Simulation summary

| formula | space group | case | functional | remark | result | experiment |
|---|---|---|---|---|---|---|
| In3Ga2P3Sb2 | Cm | neutral In-on-Ga antisite (site 1 of 2), 30-atom cell | revPBE | - | calculated electronic gap between occupied and empty levels 0.086 eV | - |
| pyrite-type palladium diselenide(001) slab | - | 12.5 Å thick | PBE | - | E_surf 0.2 J/m^2 | - |
| tetragonal tungsten disilicide(110) slab | I4/mmm, tetragonal | 15.9 Å thick | PBEsol | - | electronic density of states near the Fermi level (within about 0.2 eV) 0.410 states/eV per atom | - |
| GdPt3 | - | (111) slab, around 9 angstroms thick, outermost gadolinium swapped out for lanthanum | PBEsol | - | mean nearest-neighbor separation 2.827 Å; vertical height h between the lowest and highest atoms 7.951 Å; first-neighbor distance from a substitutional site to the film's host atoms 2.934 Å | - |
| rutile vanadium dioxide(100) slab | - | 6.9 Å thick | r2SCAN | doubtful: it includes the strain energy of another functional's geometry | E_surf 0.8 J/m^2 | - |
| Mo (molybdenum) | - | (001) surface plane, 7.9 Å thick | PBE | - | E_surf 3.3 J/m^2 | Mo (bcc, Im-3m): mean surface energy = 2.2 J/m² |
| HfSnO4 | Cmmm | neutral Sn vacancy, under +3% of biaxial strain in the (001) plane ({001} on the underlying tetragonal axes), 24-atom cell, from the pure elements | MACE-MPA-0+D3(BJ) (machine-learned potential) | doubtful | formation enthalpy 11.7 eV | - |
| HfSSe | - | neutral S vacancy in a sheet, 36-atom cell, from the pure elements | LDA | - | formation enthalpy 3.6 eV | - |